Compound  Space group  System  Method  E(ε) − E(0) [meV/atom]  Mean in-plane normal stress in the tension-positive convention [GPa]
GaP  #166  ε_biax = +1.5% in the (0001) plane, all other strains zero  GGA-PBEsol  5.047  2.752